{"formula": "Fe3Ge2", "sg": "R-3m", "case": "(10-11) surface, ending in FeGe over Ge", "xc": "r²SCAN", "sphere-integrated magnetisation of the outermost iron atoms [μB]": 2.81}
{"formula": "MgZn2Te3", "sg": "Cc", "case": "tellurium vacancy, site 4a at 0.37 0.24 0.63, in the growth that favours it most", "xc": "r2SCAN+rVV10 with HSE06 band edges", "remark": "further charges may be stable", "E_f(q = +2, EF = E_VBM) [eV]": 0.36, "E_f(q = +1, EF = E_VBM) [eV]": 1.79, "E_f(q = 0, EF = E_VBM) [eV]": 2.64}
{"formula": "BiAlSe", "sg": "P2_1/m", "xc": "r2SCAN+rVV10", "IE (monolayer) [eV]": 4.51, "electron affinity (EA) of a single layer [eV]": 3.08, "monolayer thickness t (top to bottom atomic plane) [Å]": 3.15, "bulk interlayer spacing [Å]": 6.01, "closest interlayer contact distance [Å]": 3.74}
{"formula": "CaSc2TiO6", "sg": "R3", "case": "lithium substitutional on calcium", "xc": "DD-RSH-CAM", "(0/+) donor level above the valence band [eV]": 1.82, "(0/+) donor level below the conduction band [eV]": 4.82, "(−/0) acceptor level above the valence band [eV]": 1.84, "(−/0) acceptor level below the conduction band [eV]": 4.81}
{"formula": "Ga3AlN4", "sg": "P-43m", "case": "holmium substitutional on gallium, in the growth that favours it most", "xc": "r2SCAN with HSE06 band edges", "formation energy with the Fermi level at midgap [eV]": 1.92}
{"formula": "Rh5Ge7", "sg": "I4mm", "case": "germanium diffusing interstitially, path: the easiest", "xc": "r2SCAN on a learned potential's paths", "migration energy [eV]": 0.35}
{"formula": "Zn(C2NF3)2(AsF6)2", "sg": "P2_1/c", "xc": "r2SCAN+rVV10", "energy per unit area required to peel a layer from the bulk [meV Å⁻²]": 11.7, "per-atom exfoliation energy [meV atom⁻¹]": 14, "IE (monolayer) [eV]": 9.59, "electron affinity (EA) of a single layer [eV]": 3.14, "monolayer thickness t (top to bottom atomic plane) [Å]": 9.99}
{"formula": "MgPd4Au3", "sg": "I4/mmm", "case": "(001) face, top layer 2 Pd, then MgAu and, on the other side, top layer 2 Au, then 2 Pd", "xc": "r²SCAN", "surface energy averaged over both terminations [J/m^2]": 1.44, "mean tensile surface stress τ (in-plane average) [N/m]": 2.5}